First-principles data

When a free-standing (011) slab of polar orthorhombic (Pca21) Hf₀.₅Zr₀.₅O₂ with 8 cation layers (c is the polar axis, cation planes alternate between Hf and Zr, in-plane strain -3% (biaxial), nothing adsorbed) is calculated with r²SCAN+rVV10 (remark: not checked against measurements), the longitudinal in-plane stress along the cell's 5.09 Å side in an equally strained bulk crystal (tension taken as positive) is -13.63 GPa, the in-plane σ_bulk perpendicular to the 5.09 Å cell edge at the same strain (σ > 0 in tension) is -11.32 GPa and the absolute value of the bulk shear stress τ_xy at the film's strain (x along the 5.09 Å lattice vector, z along the film normal) is 0.10 GPa.